First-principles data

At the r²SCAN level, the complex formed by a C dopant on an O site and a Nb dopant on a Hf site in monoclinic HfO2 (charge +2, at a 3-fold site of O, C1 symmetry, atom: the defect's C, with 1 O, 1 Nb and 1 Hf as neighbours) shows a largest wavenumber from the one-atom partial Hessian (rest of the lattice frozen) of 821 1/cm, a middle principal Einstein frequency of the atom with the rest of the lattice held fixed of 640 1/cm and a lowest vibrational wavenumber from the single-atom partial Hessian (all other atoms frozen) of 392 1/cm.